DFT results

Task: estimate the DFT (r2SCAN) result for La8PtCu2 (C2/m).
Answer: La–Cu nearest-neighbor distance 2.84 angstrom and La–Pt nearest-neighbor distance 3.09 angstrom